We ran HSE on $\mathrm{Va_{Ti}}^{0}$ in rhombohedral VTi$_{2}$Zr$_{2}$N$_{5}$ in R$\bar{3}$m, #166 (supercell size: 40 atoms, reference: pure elements) (remark: doubtful: it includes the strain energy of another functional's geometry) and found that its defect formation energy is 2.99 eV.
When $\mathrm{Li_{i}}^{0}$ in tetragonal Al$_{2}$InNP$_{2}$ in I$\bar{4}$m2, #119 (supercell size: 30 atoms, reference: pure elements) is calculated with GGA-PBEsol, the defect formation energy is -0.14 eV.
We ran PET-OMat-S (machine-learned potential) on a neutral V vacancy in VSnS3Te in P3m1 (24-atom cell, from the pure elements) (remark: doubtful: it includes the strain energy of another functional's geometry) and found that its defect formation energy is 2.25 eV.
When $\mathrm{Va_{Ag}}^{0}$ (site 2 of 2) in orthorhombic Ag$_{2}$Pd in Pnma, #62 (Pd-rich limit, 36-atom supercell) is calculated with r²SCAN, the defect formation energy is 0.92 eV.
We ran HSE on a neutral Si vacancy (site 4 of 6) in SnSi3 in P1 (32-atom cell, Si-rich) (remark: doubtful: it includes the strain energy of another functional's geometry) and found that its defect formation energy is 3.10 eV.
When a neutral Sn vacancy (site 2 of 2) in La12InSn3 in P4/mmm (32-atom cell, from the pure elements) is calculated with r²SCAN, the defect formation energy is 4.09 eV.
We ran r²SCAN on $\mathrm{N_{i}}^{0}$ in tetragonal InIr$_{2}$Ti in P4/mmm, #123 (supercell size: 32 atoms, reference: pure elements) and found that its defect formation energy is -0.01 eV.
We ran GGA-PBEsol on $\mathrm{Va_{Zn}}^{0}$ (site 2 of 3) in monoclinic ordered Cd$_{0.625}$Zn$_{0.375}$Se in Cm, #8 (supercell size: 32 atoms, reference: pure elements) and found that its defect formation energy is 3.10 eV.
We ran r²SCAN on $\mathrm{Ca_{Sb}}^{0}$ (site 2 of 4) in triclinic CaSb$_{2}$S$_{4}$ in P1, #1 (supercell size: 28 atoms, reference: pure elements) (remark: doubtful: it includes the strain energy of another functional's geometry) and found that its defect formation energy is -3.66 eV.
When $\mathrm{Al_{Na}}^{0}$ in tetragonal AlNaSi in P4/nmm, #129 (supercell size: 24 atoms, reference: pure elements) is calculated with r²SCAN, the defect formation energy is 1.79 eV.
We ran GGA-PBEsol on $\mathrm{Va_{Ga}}^{0}$ (site 1 of 2) in tetragonal Al$_{2}$Ga$_{3}$ScN$_{6}$ in P$\bar{4}$m2, #115 (supercell size: 48 atoms, reference: pure elements) (remark: doubtful: the cell, or its vacuum, may be too small for this result) and found that its defect formation energy is 6.51 eV.
When $\mathrm{Va_{H}}^{0}$ in portlandite (CaH$_{2}$O$_{2}$) (supercell size: 70 atoms, reference: pure elements) is calculated with PET-OMat-S+D3(BJ) (machine-learned potential), the defect formation energy is 2.01 eV.
We ran MACE-MPA-0 (machine-learned potential) on $\mathrm{Ni_{Al}}^{0}$ (next to 10 Al and 2 Ni) in orthorhombic Al$_{3}$Ni in Pmmm, #47 (Ni-rich limit, 32-atom supercell) (remark: doubtful: it relaxed to a cell whose proportions differ from the given one's by over 8%) and found that its defect formation energy is -1.56 eV.
When $\mathrm{Va_{Ta}}^{0}$ in hexagonal Sn$_{6}$Ta$_{6}$La in P6/mmm, #191 (supercell size: 26 atoms, reference: pure elements) is calculated with r2SCAN+SOC, the defect formation energy is 2.22 eV.
We ran SevenNet-0 (machine-learned potential) on $\mathrm{Va_{N}}^{0}$ (site 3 of 3) in trigonal AlIn$_{3}$N$_{3}$As in P3m1, #156 (supercell size: 32 atoms, reference: pure elements) and found that its defect formation energy is 1.23 eV.
When $\mathrm{Ge_{Rh}}^{0}$ (5-fold site) in tetragonal Rh$_{5}$Ge$_{7}$ in I4mm, #107 (Ge-rich limit, 36-atom supercell) is calculated with r2SCAN+SOC (remark: doubtful: it includes the strain energy of another functional's geometry), the defect formation energy is 2.18 eV.
When a neutral H interstitial in FeNi6Zn in P4/mmm (32-atom cell, from the pure elements) is calculated with r²SCAN (remark: doubtful: it includes the strain energy of another functional's geometry), the defect formation energy is -0.05 eV.
We ran HSE on $\mathrm{O_{i}}^{0}$ in orthorhombic ordered Sn$_{0.1}$Ge$_{0.3}$Si$_{0.6}$ in Imm2, #44 (supercell size: 30 atoms, reference: pure elements) (remark: doubtful: it includes the strain energy of another functional's geometry) and found that its defect formation energy is -2.92 eV.
We ran r²SCAN on $\mathrm{H_{i}}^{0}$ in tetragonal Pt$_{2}$Rh in I4/mmm, #139 (Pt-rich limit, 27-atom supercell) and found that its defect formation energy is 0.71 eV.
When $\mathrm{Va_{Cu}}^{0}$ (site 3 of 4) in orthorhombic InCu$_{6}$Si in Pmm2, #25 (supercell size: 32 atoms, reference: pure elements) is calculated with GAM (remark: doubtful: it includes the strain energy of another functional's geometry), the defect formation energy is 1.46 eV.
We ran HSE on a neutral W-on-Ta antisite (next to 4 Mo, 4 Ta and 6 W) in Ta2W3Mo3 in Pmm2 (32-atom cell, from the pure elements) (remark: doubtful: it includes the strain energy of another functional's geometry) and found that its defect formation energy is 0.33 eV.
We ran r²SCAN on $\mathrm{Va_{Te}}^{0}$ (site 4 of 7) in trigonal ScGeSb$_{3}$Te$_{7}$ in P3m1, #156 (supercell size: 36 atoms, reference: pure elements) (remark: doubtful: it includes the strain energy of another functional's geometry) and found that its defect formation energy is 1.52 eV.
When $\mathrm{Va_{Y}}^{0}$ (site 1 of 2) in monoclinic InY$_{6}$Te$_{5}$ in C2/m, #12 (supercell size: 36 atoms, reference: pure elements) is calculated with GGA-PBEsol, the defect formation energy is 1.48 eV.
When a neutral Ta vacancy (site 2 of 2) in CrTiTaC3 in Cm (24-atom cell, from the pure elements) is calculated with DFT-LDA (remark: doubtful: it includes the strain energy of another functional's geometry), the defect formation energy is 6.02 eV.